amorphous InGaZnO4, Zn atom (neighbours O at 1.90, 1.96 and 2.10 Å; H at 1.72 Å; nearest metal Zn at 2.94 Å; 1.72 Å from the defect) at an O vacancy holding one H (charge -1; as H on metal; the missing O was bonded to 3 In and 1 Zn; nearest metals In at 2.1 Å, Zn at 2.3 Å, In at 2.5 Å, In at 2.8 Å and Ga at 3.0 Å); HSE06 on r2SCAN geometries (remark: such values missed their lab check; a learned potential made the glass; it may ionize in a larger cell; metals trap two of the electrons, and in HSE06 such forms are almost never as stable as charge +1; includes a lasting rearrangement of the glass); ⁶⁷Zn NQCC (C_Q) 24.1 MHz; quadrupolar asymmetry parameter η_Q 0.14